DFT results

| Crystal | System | Theory | Remark | Bond length r(C–As) at the defect centre (64-site cell, one-point Brillouin-zone sampling) [Å] |
|---|---|---|---|---|
| GaAs (gallium arsenide) | carbon interstitial (C(i)), charge state 0, Cs symmetry, close to C2v | HSE06 at r2SCAN's lattice | the ground state's spin is unsure | 1.835 |